formula & symmetry & case & functional & energy of substitution [eV] \\
\hline
MgNiSn2 & Cmmm & Pd substituting for Ni, 1 in 9 & DFT (PBEsol) & -0.76 \\
TiSnTaSe$_6$ & P3m1, No. 156 & Sn-site Al, 1-in-4 replacement & r2SCAN+D3(BJ) & -1.14 \\
CuIn$_2$Bi$_2$ & C2/c, No. 15 & In-site Cd, 1-in-12 replacement & HSE06 hybrid DFT & 0.10 \\
CoAuSn$_2$ & P$\bar{3}$m1, No. 164 & Co-site Fe, 1-in-9 replacement & PET-OMat-S (machine-learned potential) & 0.50 \\